crystal; case; theory; mean bond length from Cu to the ligand's alcohol OH [Å]; mean bond length from Cu to water [Å]; number of hydrogen bonds donated to the outer waters; number of hydrogen bonds accepted from the outer waters
monocation [Cu(C2H6O2)(H2O)2]⁺ in water solution; "T-shaped, singlet, ligand bound by 1 alcohol OH, protonated at alcohol O and coordinated alcohol O; ligand, in any protonation state: ethylene glycol"; B3LYP-D4/C-PCM with 12 explicit outer waters; 2.328; 1.954; 5; 2